Simulation summary

According to r²SCAN+rVV10//rev-vdW-DF2, the surface reaction Rh(cyclo[C(CH2)CHCHCHCH])(chd)(ads) → Rh(chd)(ads) + cyclo[C(CH2)CHCHCHCH](ads) on Rh(100) (chd: 1,3-cyclohexadiene) (remark: this method puts whole depositions too far uphill; an adsorbate's ring lies on the surface, and has nearly left its metal) has a reaction energy (each species adsorbed separately) of -0.15 eV.
According to r²SCAN+rVV10//rev-vdW-DF2, CH3CCH* → CH3CC* + H* on Al/Ni-terminated NiAl(110) with 5.3 preadsorbed Al(CH3) per nm² (A = 0.94 nm²) (remark: not checked against measurements) has a reaction energy (each species adsorbed separately) of 0.31 eV.
According to rev-vdW-DF2//r²SCAN+rVV10, the etch step *Ru + *F → RuF(g) (the Ru is an adatom, and takes F from the terrace) on RuAl(110) bearing 1.0 F per nm² on the terrace (cell area 1.00 nm²) (remark: not checked against measurements; its electronic state is in doubt; r2SCAN+rVV10's magnetism here may be an artefact) has a reaction energy (to the adsorbed products, before desorption) of -0.33 eV.
According to rev-vdW-DF2, the reaction SiH3CH3* → CH3* + SiH3* on Si-terminated PtSi(011) (axes b < a < c) precovered with 5.1 F per nm² (1.58 nm² cell) (remark: not checked against measurements; it may split as it lands; the surface itself rearranges; the layer rearranges into a higher form than its reference, and a lower one may exist) has a reaction energy (each species adsorbed separately) of 0.08 eV.
At the HSE06-D3(BJ)//r²SCAN+rVV10 level, the etch step (*NH)2(*O)SiF + HF(g) + HF(g) → (*NH)(*O)SiF2 + *NH2 + HF(g) (HF breaking the Si-N back bond, with a second HF as the proton's relay) on NH2/OH/NH-terminated a-Si2N2O (1.7, 3.4 and 3.4 groups/nm², respectively) (starting coordination of the Si site: 1 F at 1.59 Å + 1 O at 1.64 Å + 2 N at 1.69, 1.71 Å, scissile bond 1.71 Å, A_cell = 1.18 nm²) (remark: not checked against measurements; its edge-sharing tetrahedra may be unusually reactive; one patch of a glass that a learned potential made; one site of one small amorphous model; the surface is metastable, as it has a lower form) shows a reaction energy (from the separated reactants to the separated products) of -1.17 eV, a reaction energy (from the separated reactants to the adsorbed products, before desorption) of -1.50 eV and a desorption energy of the gaseous product of 0.33 eV.
According to optB88-vdW//rev-vdW-DF2, HCHO* → CH2* + O* on Ir(111) precovered with 7.8 Cl/nm² (A = 1.03 nm²) (remark: not checked against measurements; the layer rearranges into a higher form than its reference, and a lower one may exist; an adsorbed state may be short-lived; the search may have missed a lower arrangement of the layer) has a reaction energy (each species adsorbed separately) of 0.82 eV.
According to optB88-vdW//rev-vdW-DF2, surface decomposition of CH3CCHCCH2* to CH3CCHCCH* + H* on the Al termination of Ni2Al3(10-11) (remark: not checked against measurements) has a reaction energy (each species adsorbed separately) of -0.10 eV.
At the r²SCAN+rVV10 level, the ligand transfer F* + SiI4 → I* + SiFI3, which hands I to a top Hf atom (originally bonded to 6 F) on HfF4 surface with (100) orientation (cell area 1.52 nm²) (remark: not checked against measurements; the product has a lower form) shows a reaction energy (from the separated reactants to the separated products) of 0.20 eV and a desorption energy of the gaseous product of 0.89 eV.
At the RPBE//r²SCAN+rVV10 level, the etch step (*Si)(*SiH)2SiF + H2O2(g) → (*SiH)2SiF(OH) + *Si(OH) (H2O2 breaking the Si-Si back bond) on Si(110), with one H on each top Si atom (1.25 nm² cell) (remark: not checked against measurements) shows a reaction energy (from the separated reactants to the product) of -3.88 eV.
According to optB88-vdW//rev-vdW-DF2, CH3CH2I(ads) → CH3CHI(ads) + H(ads) on Ru(0001) at a CH3 precoverage of 5.9 nm⁻² (A = 1.02 nm²) (remark: not checked against measurements; an adsorbed state may be short-lived) has a reaction energy (each species adsorbed separately) of 0.22 eV.
According to RPBE//rev-vdW-DF2, the reaction Mo((CH3)3CNH)((CH3)3CN)N* → Mo((CH3)3CN)2N* + H* on Mo/N-terminated β-Mo2N(001) (remark: this method puts whole depositions too far uphill; the program warned about an electronic state) has a reaction energy (each species adsorbed separately) of 0.28 eV.
At the HSE06-D3(BJ)//r²SCAN+rVV10 level, the reaction In (adatom) + Si (top layer) → In (top layer) + Si (adatom) (an adatom's exchange into the top layer) on 2×1 reconstruction of the clean Si(001) surface (surface supercell of 2.36 nm²) (remark: not checked against measurements; its electronic state is in doubt) shows a reaction energy of 0.83 eV.